Be2Ru [P63/mmc], (10-10) surface, 11.2 Å film
functional: r2SCAN
surface energy: 3.07 J/m2

C5 Ge2 Si7 [Imm2, No. 44], Sn substitutional on Ge (Sn$_{\mathrm{Ge}}$), 1 out of 4
functional: r2SCAN
density of states within about 0.4 eV of the Fermi level: 0.135 states/eV per atom

LaRhGa3 [I4mm], (100) surface, 6.4 Å film
functional: HISS
work function: 3.96 eV

S1 Sb2 Y3 [P$\bar{3}$m1, No. 164]
functional: r2SCAN
density of states within about 0.2 eV of the Fermi level: 0.277 states/eV per atom

Ti6CO2 [Pnnm], (001) surface, 17.8 Å film
functional: PBEsol
computed band gap: 0.00 eV

Al1 As2 In2 Sb1 [Cm, No. 8]
functional: PET-OMAD-S (machine-learned potential)
bulk modulus: 53 GPa

Mg1 Ni1 O7 P2 [C2, No. 5], As substitutional on O (As$_{\mathrm{O}}$) (site 1 of 4), 1 out of 21
functional: r2SCAN
lattice constant a: 6.782 Å
lattice constant b: 8.247 Å
lattice constant c: 4.600 Å
mean distance from the doped site to its 2 nearest neighbours: 2.207 Å
change in volume per atom: 6.399 %

Co3 Cu2 Ru1 [Amm2, No. 38], neutral Cu vacancy (V$_{\mathrm{Cu}}$) (next to 6 Co and 6 Cu), vs. pure elements, 36 atoms/cell
functional: r2SCAN
remark: doubtful
formation energy: 1.27 eV

Sc3Ir2CoSn3 [P-62m], Ti substituting for Sc, 1 in 9
functional: HSE03
density of states within about 0.4 eV of the Fermi level: 0.243 states/eV per atom
spin polarisation near the Fermi level: -8.61 %
net spin moment of the cell: 1.679 μB
largest spin moment on one atom: 1.154 μB

TaNbO5 [C2], neutral Nb vacancy, 28-atom cell
functional: PBEsol
net spin moment of the cell: 1 μB
largest spin moment on one atom: 0.287 μB

(1 0 0) ordered RbCl$_{0.8}$I$_{0.2}$ surface [C2/m, No. 12], 13.7 Å slab
functional: HSE06
computed smallest direct gap: 4.152 eV

(0 1 0) ordered Ge$_{2.5}$Si$_{1.5}$C surface [Imm2, No. 44], 5.4 Å slab
functional: PBEsol
work function: 4.55 eV

(1 1 1) C1 Sb2 Ti6 surface [Fm$\bar{3}$m, No. 225], 9.6 Å slab
functional: HSE06
density of states within about 0.2 eV of the Fermi level: 0.749 states/eV per atom

BaMnS2O8 [R-3], H substituting for O (3-fold site), 1 in 32
functional: PBEsol+DMFT
largest lasting moment of a d shell in the paramagnet: 4.871 μB
largest instantaneous moment of a d shell: 4.883 μB

Co2 Mn1 Sn1 [Fm$\bar{3}$m, No. 225], Ga substitutional on Sn (Ga$_{\mathrm{Sn}}$), 12.5% Ga substitution
functional: rMS-RPBEl
density of states within about 0.4 eV of the Fermi level: 0.476 states/eV per atom
spin polarisation near the Fermi level: 44.30 %
net spin moment of the cell: 39.5 μB
largest spin moment on one atom: 3.355 μB

Au1 Br4 K2 [P4/mmm, No. 123]
functional: rSCAN
density of states within about 0.4 eV of the Fermi level: 0.304 states/eV per atom

Cu1 Ge2 Hf1 [P4/nmm, No. 129], Y substitutional on Hf (Y$_{\mathrm{Hf}}$), 1 out of 8
functional: optPBE-vdW
density of states within about 0.4 eV of the Fermi level: 0.390 states/eV per atom

(11$\bar{2}$0) Au2 La1 Mg1 Zn2 surface [P$\bar{3}$m1, No. 164], 4.5 Å slab
functional: vdW-DF3-opt1
density of states within about 0.2 eV of the Fermi level: 0.752 states/eV per atom

Ag8 Sc1 [I4/mmm, No. 139], neutral Ag vacancy (V$_{\mathrm{Ag}}$) (next to 11 Ag and 1 Sc), 27-atom cell, Ag-rich growth conditions
functional: MACE-MPA-0 (machine-learned potential)
formation energy: 0.78 eV

(1 0 0) Ni2 P2 Sr1 surface [I4/mmm, No. 139], 15.6 Å slab
functional: HSE06
remark: doubtful: it includes the strain energy of another functional's geometry
surface energy: 1.01 J/m2

I2 Mg1 S2 Sr2 [I4/mmm, No. 139]
functional: HSE06
elastic constant C44: 11.41 GPa
Poisson's ratio (Hill average): 0.284
longitudinal speed of sound in a polycrystal: 3.815 km/s
transverse speed of sound in a polycrystal: 2.096 km/s
elastic Debye temperature: 225.0 K

Ag1 Pt2 Ru3 [Cm, No. 8]
functional: PBEsol
elastic Debye temperature: 387.6 K

(11$\bar{2}$0) Mg1 S4 Te1 Zn4 surface [R3m, No. 160], 3.9 Å slab
functional: r2SCAN
electron affinity: 2.83 eV

As3 Cd2 K1 Mg2 [R$\bar{3}$m, No. 166]
functional: r2SCAN
volume: 25.7 Å³/atom

Fr1 Na2 P1 [Pmmn, No. 59], neutral Fr vacancy (V$_{\mathrm{Fr}}$), vs. pure elements, 32 atoms/cell
functional: HSE06
remark: doubtful: it includes the strain energy of another functional's geometry
formation energy: 1.56 eV

Bi1 In1 O4 [P2/c, No. 13], F substitutional on O (F$_{\mathrm{O}}$) (next to 2 Bi and 1 In), 1 out of 16
functional: SevenNet-0 (machine-learned potential)
substitution energy: -1.89 eV

(1 0 0) ordered Ta$_{0.75}$Nb$_{0.25}$P surface [Imm2, No. 44], 4.9 Å slab
functional: HSE06
work function: 4.40 eV

ScInTe3 [Cc], Mn substituting for Sc, 1 in 6
functional: rVV10
substitution energy: 3.10 eV

cubic spinel CuRh$_{2}$O$_{4}$, S substitutional on O (S$_{\mathrm{O}}$), 1 out of 16
functional: HSE06
density of states within about 0.4 eV of the Fermi level: 0.010 states/eV per atom
net spin moment of the cell: 4 μB
largest spin moment on one atom: 0.723 μB

As2 Mg1 Pd7 Te2 [I4/mmm, No. 139], S substitutional on Te (S$_{\mathrm{Te}}$), 1 out of 4
functional: HSEsol
density of states within about 0.4 eV of the Fermi level: 0.331 states/eV per atom

Mg2RhSi [P63/mmc], neutral Rh vacancy, 32-atom cell
functional: r²SCAN-L
density of states within about 0.4 eV of the Fermi level: 0.229 states/eV per atom

Ca4AsS2Cl [I4/mmm], Si substituting for As, 1 in 4
functional: r2SCAN
lattice constant a: 5.788 Å
lattice constant c: 11.67 Å
mean distance from the doped site to its 6 nearest neighbours: 2.887 Å
change in volume per atom: 0.317 %